* 3C-SiC, sulfur substituting for carbon, N_defect = 1e20 cm^-3, charge state +2, free-carrier scattering omitted: HSE06 (partly with r2SCAN force constants) + T-matrix and Boltzmann transport (remark: the same calculation in r2SCAN missed its lab check on dopants that give free carriers; the defect's scattering is probably a little low; may not be converged in the phonon mesh) LTC at 300 K with the defect modelled solely by changes in interatomic force constants 387 W/(m K)
* ZnInGaO₄ (space group R3m, rhombohedral), oxygen monovacancy (V_O), defects of charge +2 on oxygen sites surrounded by 1 Ga and 3 Zn, ordered structural model, phonon scattering by carriers ignored, mean over crystal directions: HSE06 (partly with r2SCAN force constants) + T-matrix and Boltzmann transport (remark: the same calculation in r2SCAN missed its lab check on dopants that give free carriers; the defect's scattering is probably a little low; the real, disordered material conducts heat much less well; a lower structure may have been missed; this charge state may not be the stable one) lattice thermal conductivity at 300 K for a defect concentration of 1 × 10¹⁷ cm⁻³ 25.4 W/(m K), phonon thermal conductivity at 300 K and a defect density of 1 × 10¹⁸ cm⁻³ 25.2 W/(m K), phonon thermal conductivity at 300 K and a defect density of 1 × 10¹⁹ cm⁻³ 24.0 W/(m K), lattice thermal conductivity κL (300 K, 1e20 defects/cm³) 18.5 W/(m K), κ_lat(300 K) at a defect concentration of 1×10²¹ cm⁻³ 9.88 W/(m K)
* wurtzite AlN, zinc interstitial, defect conc. 1E20/cm³, charge 0: r2SCAN + T-matrix and Boltzmann transport (remark: this method missed its lab check) in-plane (⊥ c) lattice thermal conductivity at 300 K 118 W/(m K), c-axis lattice thermal conductivity κL at 300 K 106 W/(m K)